- freestanding (001)-oriented monoclinic HfO2 (P21/c) thin film with a thickness of 6 cation layers, with 2 × (O replaced by NH) on each face per 26 Å² cell: r2SCAN+rVV10 (remark: not checked against measurements) surface stress f along the 5.09 Å cell axis (f > 0 for tension) -1.44 N/m, surface stress τ transverse to the 5.09 Å unit-cell edge (τ > 0 tensile) 1.61 N/m, absolute shear surface stress along the 5.09 Å lattice vector 3.95 N/m